DFT results

formula & space group & method & superconducting Tc within the isotropic approximation to Eliashberg theory [K] \\
\hline
Sc2TcZn & Fm-3m, no. 225 & isotropic Eliashberg theory in PBEsol & 0.9 \\
ZrCd & P4/mmm, no. 123 & isotropic Eliashberg theory in PBEsol & 0.0 \\
TiIrSi & Pnma, no. 62 & isotropic Eliashberg theory in PBEsol & 5.4 \\
Ca3InN & Pm-3m, no. 221 & isotropic Eliashberg theory in r2SCAN & 0.0 \\
Zr2Al3 & Fdd2 & isotropic Eliashberg theory in r2SCAN & 0.0 \\
RhCuH2 & R-3m, no. 166 & isotropic Eliashberg theory in PBEsol & 1.8 \\
CsCl-type ThTe & - & isotropic Eliashberg theory in PBEsol & 0.0 \\
Rb2Au3Te3 & P-62m & isotropic Eliashberg theory in PBEsol & 0.0 \\
Ta2Nb & P-3m1, no. 164 & isotropic Eliashberg theory in PBEsol & 7.8 \\
ThAuGe & P3m1 & isotropic Eliashberg theory in PBEsol & 3.1 \\
Ca3GeN & Pm-3m & isotropic Eliashberg theory in PBEsol & 0.4 \\
Ra3BaPt2 & R3m, no. 160 & isotropic Eliashberg theory in PBEsol & 0.0 \\